monoclinic diantimony trisulfide (Sb₂S₃) [C2/m, no. 12] | r2SCAN+rVV10 | elastic tensor component C44 14.5 GPa | elastic tensor component C55 5.1 GPa | elastic tensor component C66 16.4 GPa | elastic tensor component C15 -1.5 GPa | elastic tensor component C25 5.9 GPa | elastic tensor component C35 4.4 GPa
orthorhombic Al₃PtMg [Pnma, no. 62] | DFT-r2SCAN | electric field gradient (EFG) Vzz at magnesium nuclei 1.38 ×10²¹ V/m² | EFG asymmetry parameter η at the Mg site 0.01 | unsigned quadrupole coupling constant (QCC) of Mg 6.62 MHz | highest nuclear quadrupole resonance frequency of magnesium 1.99 MHz
cubic IrMnCrTi [F4̄3m, no. 216] | r2SCAN with spin–orbit coupling | spin magnetisation 0.41 T
tetragonal TiLaN₂ [P4/nmm, no. 129] | DFT-r2SCAN | N_5d(EF) of La in states/(eV·La atom) 0.58 | N_4f(EF) of La in states/(eV·La atom) 0.095 | N_3d(EF) of Ti in states/(eV·Ti atom) 0.49 | N_2p(EF) of N in states/(eV·N atom) 0.057
triclinic C₆S₄I₄ [P1̄, no. 2] | r2SCAN+rVV10 shifted to the HSE06 gap | long-wavelength index of refraction 2.18 | electronic dielectric constant 4.75 | refractive index n (λ = 589 nm) 2.36 | long-wavelength birefringence 0.408 | birefringence Δn at 589 nm 0.603 | direct absorption onset at α = 1 μm⁻¹ 2.04 eV
CaRh3SnGe [P-6m2] | DFT-r2SCAN | formation enthalpy -0.65 eV atom⁻¹
monoclinic MnMgBi₂S₄Cl₂ [C2/m, no. 12] | DFT-r2SCAN | formation enthalpy -1.08 eV atom⁻¹
trigonal Rh₂BaLiAs₂ [P3̄m1, no. 164] | DFT-r2SCAN | electric field gradient (EFG) Vzz at lithium nuclei 0.13 ×10²¹ V/m² | EFG asymmetry parameter η at the Li site 0.00 | unsigned quadrupole coupling constant (QCC) of Li 0.123 MHz | highest nuclear quadrupole resonance frequency of lithium 0.061 MHz | electric field gradient (EFG) Vzz at barium nuclei -5.56 ×10²¹ V/m² | EFG asymmetry parameter η at the Ba site 0.00
trirutile lithium hexafluorogermanate | DFT-r2SCAN | G 35.1 GPa | modulus of elasticity in tension 87.8 GPa | Poisson coefficient 0.25 | ρ 3.66 g/cm3 | bulk modulus under hydrostatic loading 59.0 GPa | A^U 0.34
Ba3Lu4O9 [R3] | DFT-r2SCAN | energy spacing of the two uppermost valence bands 0.00 eV
cubic Al₂IrTi₃N [Fd3̄m, no. 227] | DFT-r2SCAN | N(EF) 0.47 per eV per atom
Sc2Pd5Sn [Pbam] | DFT-r2SCAN | L* 77 | a* coordinate in CIELAB color space 0.00 | b* value -1 | colour coordinate C* (CIELAB) 1